DFT results

1. CdZn4S5 [P3m1], electrons: HSE06 + SOC Seebeck coefficient at 900 K (doping 1e+18 per cm³) -436 μV/K, Seebeck coefficient at 900 K (doping 1e+19 per cm³) -240 μV/K, Seebeck coefficient at 900 K (doping 1e+20 per cm³) -72 μV/K
2. Ba$_{2}$GeN$_{2}$ [Cmce]: DFT-r2SCAN vibrational free energy (50 K) 38 meV/atom, vibrational free energy (100 K) 33 meV/atom, vibrational free energy (200 K) 13 meV/atom, vibrational free energy (298 K) -18 meV/atom, vibrational free energy (600 K) -152 meV/atom, vibrational free energy (1000 K) -388 meV/atom
3. ordered Ba$_{0.25}$Sr$_{0.5}$Ca$_{0.25}$Te [P2/m]: r2SCAN+rVV10 mean phonon frequency (Ba) 92 cm-1, mean phonon frequency (Sr) 105 cm-1, mean phonon frequency (Ca) 134 cm-1, mean phonon frequency (Te) 88 cm-1
4. tetragonal scheelite BiVO4 [I41/a]: DFT-r2SCAN static permittivity 75 [measured: BiVO4 (monoclinic scheelite): static permittivity 68 (ceramic, at microwave frequency)]
5. CrO$_{5}$TiY [Pbam]: r2SCAN+U mean on site force constant (Y) 181 N/m, mean on site force constant (Cr) 399 N/m, mean on site force constant (Ti) 454 N/m, mean on site force constant (O) 222 N/m
6. aphthitalite (K$_{1.5}$Na$_{0.5}$SO$_{4}$), p-type carriers: HSE06 + SOC (remark: The holes are so heavy that they may hop rather than move in bands, which the calculation assumes) Seebeck coefficient at 900 K (doping 1e+18 per cm³) 887 μV/K, Seebeck coefficient at 900 K (doping 1e+19 per cm³) 688 μV/K, Seebeck coefficient at 900 K (doping 1e+20 per cm³) 490 μV/K, Seebeck coefficient at 900 K (doping 1e+21 per cm³) 291 μV/K
7. P$_{4}$RuSi$_{4}$ [P1], temperature: 600 K: DFT-r2SCAN cubic forces at classical thermal displacements percent of harmonic 18, four phonon percent of heat carrying phonons scattering 5, tunnelling percent of conductivity 1
8. GaInS$_{2}$Se$_{2}$Zn [C2]: DFT-r2SCAN energy of formation -0.8 eV per atom